First-principles data

hexagonal lanthanum nickel manganese oxide in #190 | r²SCAN+U | volume 12.0 Å³/atom
orthorhombic ZrVZn in #51 | r²SCAN | volume 16.7 Å³/atom
monoclinic Nb$_2$Ni$_3$P$_4$ in #11 | r²SCAN+rVV10 | volume 13.7 Å³/atom
monoclinic Ru$_3$Se$_5$F$_2$ in #8 | r²SCAN+rVV10 | volume 16.8 Å³/atom